Simulation summary

crystal & system & method & result \\
\hline
the third transition state in the aqueous cleavage of the Ge-Ge bond of GeH2(GeH3)-GeH3 (a cluster model of germanium) by NH3 & 3 further explicit waters, etchant at 1 mol/L, direct path with no adduct; at this point: H transfer & ωB97M-V/SMD//B3LYP-D4 & intrinsic atomic orbital charge on the central Ge 0.61 e; intrinsic atomic orbital charge on the leaving Ge -0.10 e \\
second intermediate in the aqueous cleavage of the Ge-Ge bond of Ge(GeH3)2F-GeH3 (a cluster model of germanium) by HF2⁻ & 3 further explicit waters, etchant at 1 mol/L, associative path; at this point: with the bond broken and a new group on the center & ωB97M-V/SMD//B3LYP-D4 & intrinsic atomic orbital charge on the central Ge 1.01 e; intrinsic atomic orbital charge on the leaving Ge -0.34 e \\
second intermediate in the aqueous cleavage of the Ge-Si bond of Ge(OH)2F-SiH3 (a cluster model of SiGe) by F⁻ & 3 further explicit waters, etchant at 1 mol/L, associative path; at this point: with the bond broken and a new group on the center & ωB97M-V/SMD//B3LYP-D4 & intrinsic atomic orbital charge on the central Ge 1.88 e; intrinsic atomic orbital charge on the leaving Si -0.20 e \\
the third intermediate in the aqueous cleavage of the Ge-Si bond of Ge(SiH3)F2-SiH3 (a cluster model of SiGe) by F⁻ & 3 further explicit waters, etchant at 1 mol/L, associative path; at this point: with the bond broken and a new group on the center & ωB97M-V/SMD//B3LYP-D4 & intrinsic atomic orbital charge on the central Ge 1.43 e; intrinsic atomic orbital charge on the leaving Si -0.24 e; Ge-O Wiberg bond order (new bond) 0.42 \\
third transition state in the aqueous oxidation of the Ge-Sn bond of GeF3-SnH3 (a cluster model of GeSn) by peracetic acid & 3 further explicit waters, etchant at 1 mol/L, multistep oxidation; at this point: H transfer & ωB97M-V/SMD//B3LYP-D4 & intrinsic atomic orbital charge on the central Ge 0.98 e; intrinsic atomic orbital charge on the leaving Sn 1.06 e \\
third transition state in the aqueous cleavage of the Ge-Ge bond of Ge(OH)3-GeH3 (a cluster model of germanium) by HF2⁻ & 3 further explicit waters, etchant at 1 mol/L, associative path; at this point: H transfer & ωB97M-V/SMD//B3LYP-D4 & intrinsic atomic orbital charge on the central Ge 1.83 e; intrinsic atomic orbital charge on the leaving Ge -0.14 e \\
second transition state in the aqueous cleavage of the Ge-Ge bond of GeH(OH)2-GeH3 (a cluster model of germanium) by water & 3 further explicit waters, in pure water, direct path with no adduct; at this point: 2 H transfers & ωB97M-V/SMD//B3LYP-D4 & intrinsic atomic orbital charge on the central Ge 1.49 e; intrinsic atomic orbital charge on the leaving Ge -0.12 e \\
third transition state for cleavage of the Ge–Sn bond in the GeSn cluster model GeH₂(OH)-SnH₃ by HF₂⁻ in aqueous solution & 3 further explicit waters, etchant at 1 mol/L, direct path with no adduct; at this point: H transfer & ωB97M-V/SMD//B3LYP-D4 & intrinsic atomic orbital charge on the central Ge 1.23 e; intrinsic atomic orbital charge on the leaving Sn 0.14 e \\
intermediate in the aqueous cleavage of the Ge-Ge bond of GeH(SiH3)2-GeH3 (a cluster model of SiGe) by water & 3 further explicit waters, in pure water, direct path with no adduct; at this point: with the bond broken and a new group on the center & ωB97M-V/SMD//B3LYP-D4 & intrinsic atomic orbital charge on the central Ge 0.45 e; intrinsic atomic orbital charge on the leaving Ge -0.39 e; Ge-O Wiberg bond order (new bond) 0.59 \\
second transition state in the aqueous cleavage of the Ge-Ge bond of GeH2(GeH3)-GeH3 (a cluster model of germanium) by water (helped by H3PO4) & 3 further explicit waters, etchant at 1 mol/L, direct path with no adduct; at this point: H transfer & ωB97M-V/SMD//B3LYP-D4 & intrinsic atomic orbital charge on the central Ge 0.67 e; intrinsic atomic orbital charge on the leaving Ge -0.17 e \\
third transition state in the aqueous cleavage of the Ge-H bond of Ge(GeH3)2F-H (a cluster model of germanium) by OH⁻ & 3 further explicit waters, etchant at 1 mol/L, associative path; at this point: H transfer & ωB97M-V/SMD//B3LYP-D4 & intrinsic atomic orbital charge on the central Ge 0.94 e; intrinsic atomic orbital charge on the leaving H -0.47 e \\
third transition state in the aqueous cleavage of the Ge-Ge bond of Ge(GeH3)F2-GeH3 (a cluster model of germanium) by OH⁻ & 3 further explicit waters, etchant at 1 mol/L, associative path; at this point: H transfer & ωB97M-V/SMD//B3LYP-D4 & intrinsic atomic orbital charge on the central Ge 1.41 e; intrinsic atomic orbital charge on the leaving Ge -0.12 e \\